According to r2SCAN+rVV10, an O atom (bonded to H and C, and to Ta of the surface) of intact adsorbed CF3COOH on clean cubic TaN(100) in a distorted geometry (surface coverage 0.65 nm⁻²) (remark: the thin slab distorts; the surface is metastable, as it has a lower form) has a bond length O-H of 0.97 Å, a bond length O-C of 1.52 Å, a bond length O-Ta (to the surface) of 2.41 Å and a height above the adsorbate-free surface's top heavy atom of 1.5 Å.

At the r2SCAN-D4//ωB97X-D3(BJ) level, the gas-phase ion-pair formation e⁻ + Pt(CO)3(SMe2) → Pt(CO)2(SMe2)⁻ + CO⁺ + e⁻ (remark: not checked against measurements) shows a thermochemical threshold energy at 0 K of 14.04 eV.

At the r2SCAN level, an O atom (bonded to 2 Ga and 1 Zn; 2.54 Å from the defect) at an O vacancy holding one H (charge -1; as H on metal; the missing O was bonded to 2 Ga and 1 Zn; nearest metals Ga at 1.6 Å, Ga at 1.6 Å, Zn at 2.3 Å, Ga at 2.9 Å and Ga at 3.1 Å) in amorphous ternary oxide containing gallium and zinc in a mole ratio of 5 to 1 (remark: such values missed their lab check; a learned potential made the glass; metals trap two of the electrons) shows a quadrupole coupling C_Q of ¹⁷O of 4.86 MHz and a field-gradient asymmetry η of 0.11.

According to r2SCAN, a gallium-on-carbon substitution in NbC (niobium carbide) [No. 225] (remark: not checked against measurements) has a solution energy (against bulk Ga and diamond) of 3.73 eV.

At the r2SCAN level, a Zn atom (bonded to 4 O; 3.96 Å from the defect) at an O vacancy (charge 0; the missing O was bonded to 1 Ga and 3 Zn; nearest metals Zn at 1.4 Å, Ga at 1.7 Å, Zn at 2.5 Å, Zn at 2.7 Å and Zn at 2.8 Å) in amorphous ternary oxide containing gallium and zinc in a mole ratio of 1 to 2 (remark: not checked against measurements; a learned potential made the glass; with the core hole its sign may differ) shows an initial-state Zn 1s binding-energy shift (relative to its element's mean in the defect-free film) of -0.15 eV and an initial-state Zn 1s binding-energy shift (relative to the same atom without the defect) of -0.06 eV.

At the rev-vdW-DF2 level, an ordered monolayer of the phosphonic acid C11H25O3P (R-PO(OH)2 → RPO3H* + ½ H2, R = undecyl) on clean Rh(111) (areal density 4.02 nm⁻², 1-molecule supercell) (remark: not checked against measurements) shows a reaction energy per molecule (from the uncoated surface and the gas, negative if favourable) of -2.33 eV, a reaction energy per area (from the uncoated surface and the gas, negative if favourable) of -9.4 eV/nm² and a work function of the uncoated surface of 5.46 eV.

According to transition-state theory on HSE06-D3(BJ)//r2SCAN+rVV10, the reaction N-H* + WF6 → N-WF5* + HF (first ligand exchange) on (10-10) surface of GaN with one NH2 group on each outermost gallium atom and one hydrogen atom on each outermost nitrogen atom (0.99 nm² supercell) (remark: r2SCAN+rVV10 missed its lab check on barriers; other bonds change too) has a log10 of the rate constant of crossing the barrier in s⁻¹ (from the adsorbed state, 100 °C) of 2.3, a log10 of the rate constant of crossing the barrier in s⁻¹ (from the adsorbed state, 200 °C) of 4.6, a log10 of the rate constant of crossing the barrier in s⁻¹ (from the adsorbed state, 300 °C) of 6.1 and a log10 of the rate constant of crossing the barrier in s⁻¹ (from the adsorbed state, 400 °C) of 7.1.

At the r2SCAN on HSE06 geometries level, N on O's site next to Sc on Hf's site in HfZrO4 [Pc] (polar orthorhombic phase, Hf and Zr in alternate (001) planes, charge +1, spin 1/2, on the O site with 2 Hf and 1 Zr at a mean 2.11 Å, about C1 symmetry, nucleus: Hf with 7 O at 2.08 to 2.29 Å, 3.1 Å from the atom with the most spin) shows a net spin on the atom (in its Voronoi cell) of 0.009 electrons.

At the r2SCAN ΔSCF on r2SCAN+rVV10 geometries level, a C atom (bonded to 2 H, C and S) of intact adsorbed EtSH on amorphous Ta2O5 with 4.7 OH per nm² (coverage 0.79 per nm²) (remark: not checked against measurements; one small patch, and a learned potential made the glass; the surface is metastable, as it has a lower form) shows a core-level C 1s binding-energy shift (relative to C bonded to 2 H, C and S in gaseous EtSH) of -1.06 eV, an initial-state part of the C 1s shift (relative to C bonded to 2 H, C and S in gaseous EtSH) of 0.23 eV and a final-state (screening) part of the C 1s shift (relative to C bonded to 2 H, C and S in gaseous EtSH) of -1.29 eV.

According to transition-state theory with Eckart tunneling on ωB97M-V//ωB97X-D3(BJ), the gas-phase ligand-exchange reaction (η5-C5H5)Ni(C3H5) + SiCl(CH3)3 → (η5-C5H5)NiCl + Si(CH2CHCH2)(CH3)3 (remark: not checked against measurements; needs a change of spin, so may be far slower; a path in another spin may be far faster) has a log10 of the reaction probability per collision (100 °C, triplet path, high-pressure limit) of -25.7, a log10 of the reaction probability per collision (200 °C, triplet path, high-pressure limit) of -21.4, a log10 of the reaction probability per collision (300 °C, triplet path, high-pressure limit) of -18.6 and a log10 of the reaction probability per collision (400 °C, triplet path, high-pressure limit) of -16.6.

At the r2SCAN+rVV10 level, Co substituting for Cu at the coincidence interface of Al-terminated θ-CuAl2(001) with two sheets of graphene (one solute atom per 1.08 nm², matched at 3:20 surface cells, rotated by 15°, graphene strained by 3.5% and -0.4%) (remark: the same calculation in r2SCAN missed its lab check; an idealized interface, with no sites tried inside the graphene) shows a Rice-Wang change in the work of separation per solute atom (negative if embrittling) (solute on the CuAl2 fracture surface) of -0.04 eV and a change in the work of separation per area (solute on the CuAl2 fracture surface) of -0.01 J/m².

According to rev-vdW-DF2//r2SCAN+rVV10, the reaction O-HfCl3* + H2O → O-HfCl2(OH)* + HCl (co-reactant's ligand exchange; following O-H* + HfCl4 → O-HfCl3* + HCl; the grafted Hf is bonded to one O and one OH of the surface) on amorphous InGaZnO4 with a surface OH concentration of 6.9 per nm² (1.16 nm² surface cell) (remark: r2SCAN+rVV10 missed its lab check on barriers; a higher saddle may lie on the way; one patch of a glass that a learned potential made; other bonds change too; the reference surface relaxed to a lower form; the saddle may be that of another motion) has an activation barrier (from the adsorbed state) of 1.20 eV, a transition-state energy (relative to the separated reactants) of 0.12 eV and an overall barrier (largest rise from any state to a later one, desorption included) of 1.41 eV.

According to r2SCAN ΔSCF on r2SCAN+rVV10 geometries, a C atom (in a molecule with no bond to the surface; bonded to 3 F and C; one of 2 alike) of intact adsorbed hexafluoroacetylacetone (enol) on hydroxylated α-Al2O3(0001), with 15.3 bridging OH per nm² (coverage 0.73 per nm²) (remark: not checked against measurements; at best metastable, as a reacted form is lower) has an initial-state part of the C 1s shift (relative to C bonded to 3 F and C in gaseous Hhfac, a mean over 2 such atoms) of -0.27 eV.

At the r2SCAN+rVV10 on r2SCAN geometries level, one impact of a neutral 50 eV Ar atom on fluorinated (-111)-oriented surface of monoclinic-phase HfO2 with fluorine at 18.3 atoms per square nanometre (incident at 75° from the normal, on a line that passes 0.66 Å from F 1.8 Å above the top and 1.29 Å from F 1.0 Å above the top, slab at 0 K, at the moment of the greatest force on the projectile) (remark: not checked against measurements; one trajectory, not a mean) shows a potential energy (relative to the slab at rest and the projectile far away) of 10.78 eV.

According to r2SCAN, a Zn atom (bonded to 4 O; 2.48 Å from the defect) at an O vacancy holding two H (charge +2; as one H on metal and a hydroxyl; the missing O was bonded to 2 In, 1 Ga and 1 Zn; nearest metals In at 2.2 Å, Zn at 2.2 Å, In at 2.3 Å, Ga at 2.3 Å and In at 3.4 Å) in amorphous In-Ga-Zn-O (In:Ga:Zn = 5:1:3) (remark: such values missed their lab check; a learned potential made the glass; the sign means little, as η is near 1) has a quadrupole coupling C_Q of ⁶⁷Zn of 28.0 MHz and a field-gradient asymmetry η of 0.90.

According to rev-vdW-DF2, Os at the Pd site of monolayer PdSe2 in the pentagonal phase (free-standing) (remark: a lower bound, as the guest's own compounds aren't counted; not checked against measurements) has a formation energy when neutral (Se-rich, with Os from hcp Os) of 2.60 eV and a formation energy when neutral (Pd-rich, with Os from hcp Os) of 2.99 eV.